Computed values

Formula	Space group	System	Theory	Remark	Result
reaction Mo((CH3)3CNH2)((CH3)3CN)N* → Mo((CH3)3CN)N* + (CH3)3CNH2* on Mo/N-terminated β-Mo2N(001)	-	-	r²SCAN+rVV10//rev-vdW-DF2	the same calculation in rev-vdW-DF2 missed its lab check	activation barrier from the adsorbed reactant 1.10 eV
B1 MgO	-	H at an interstitial site, charge 0, spin 1/2, about Td symmetry, nucleus: Mg with 6 O at 2.06 to 2.11 Å, 3.51 Å from the atom with the most spin, mean of 12 alike	DD-PBE0 on HSE06 geometries	this charge is never the stable one	quadrupole coupling eQVzz/h of ²⁵Mg -2.33 MHz; net spin on the atom (in its Voronoi cell) 0.002 electrons
aqueous cleavage of the Si-O bond of Si(OH)3-OH by NH2OH (by its O)	-	microsolvated by 3 extra waters, 1 mol/L etchant, associative route	ωB97M-V/C-PCM//B3LYP-D4	this method missed its lab check; in ωB97M-V/SMD it lies below a neighboring minimum, so is no barrier from that side	Gibbs energy of the third transition state relative to the separated reactants (Si-O breaks, 25 °C) 71.7 kJ/mol
conversion of NH3* + O* to NH2* + OH* on the Si termination of C49-TiSi2(021) (cell axes a < c < b)	-	-	r²SCAN+rVV10//rev-vdW-DF2	not checked against measurements	reaction energy (each species adsorbed separately) -0.89 eV
hydroxylated monoclinic ZrO2(-111) facet bearing 4.5 bridging OH groups per square nanometer	-	full inhibitor layer of butanal (bound by butanal + H* → C4H9O*), 3.0 molecules per nm² in a 1.33 nm² surface cell	r²SCAN+rVV10	this method missed its lab check on layers' densities and losses	mean reaction energy per molecule -1.47 eV; reaction energy of putting back the most weakly held molecule -1.36 eV
amorphous Si3N4 with 4.3 NH2 and 4.3 NH per nm²	-	bis(tert-butylimido)bis(dimethylamido)molybdenum adsorbed, 2.33 nm² cell	transition-state theory on ωB97M-V//r²SCAN+rVV10	not checked against measurements; one patch of a glass that a learned potential made; the slab has a lower form	Arrhenius activation energy of molecular desorption (250 °C) 1.10 eV; log10 of the rate constant of molecular desorption in s⁻¹ (150 °C) 5.8; log10 of the rate constant of molecular desorption in s⁻¹ (250 °C) 8.4; log10 of the rate constant of molecular desorption in s⁻¹ (350 °C) 10.0; log10 of the rate constant of molecular desorption in s⁻¹ (450 °C) 11.2
NiSi2	-	{100}-microfaceted close-packed step (A step) on the (111) surface, fluorite structure, unreconstructed, terraces terminated by a complete Si-Ni-Si trilayer, single-layer step, from vicinal (113) with terrace width 5.5 Å, third most stable edge termination in PBEsol at mid-range chemical potentials, lowest-coordinated atom 4-fold Ni, Si deficit of 1 per period relative to bulk plus terraces, for the 6-fold coordinated Si atom (2.80 Å cutoff)	PBEsol	-	outward displacement from the bulk site (normal to the vicinal surface) -0.08 Å; mean change in its bond lengths from the bulk -1.3 %
an O vacancy near the interface of amorphous HfO2 on amorphous InGaZnO4	-	0.8 Å into the amorphous HfO2 from interface 1, at a site bonded to 1 Ga + 2 Hf + 1 Zn	HSE06	one site in one model; one charge is only metastable; includes a wider rearrangement of the stack; not converged with the cell's size; this method missed its lab check; includes rebonding	vertical level above valence band of amorphous InGaZnO4 (charge 0 to +1) 1.37 eV; relaxation energy after the vertical transition (charge 0 to +1) 1.89 eV; mass-weighted displacement ΔQ between the charge states (+1/0) 23.1 amu^½ Å
CoSi	P2_13	randomly located nitrogen interstitial defects (N_i), concentration of 12.0 per 100 host sites	LDA on PBEsol geometries	run without spin, though such a defect may be magnetic; not fully relaxed	density of states at the Fermi level 0.40 states/(eV atom)
gaseous CF2O	-	10 Pa in N2 diluent (100 Pa)	unimolecular rate theory on ωB97M-V//PBE0-D3(BJ)	this method missed its lab check on main-group rates	log10 of an upper bound on the total one-step unimolecular decomposition rate in s⁻¹ (100 °C) -58.2; log10 of an upper bound on the total one-step unimolecular decomposition rate in s⁻¹ (200 °C) -43.3; log10 of an upper bound on the total one-step unimolecular decomposition rate in s⁻¹ (300 °C) -33.6; log10 of an upper bound on the total one-step unimolecular decomposition rate in s⁻¹ (400 °C) -26.8
the Σ55 (9-52)[11-2] symmetric tilt grain boundary in bcc W	-	-	r2SCAN	-	radius of the largest interstitial hole, to the nearest nucleus 2.23 Å
HfZrO4	Pc	vacancy of O next to interstitial H, polar orthorhombic phase, Hf and Zr in alternate (001) planes, charge -2, at a 3-fold site of O, C1 symmetry	PBEsol at r²SCAN's lattice	-	bond length H-Zr (the shortest at the defect) 2.009 Å